Calculated properties

Calculations on Mg6O5Se (#12) with DD-RSH-CAM yield a theoretical minimum direct band gap of 5.281 eV.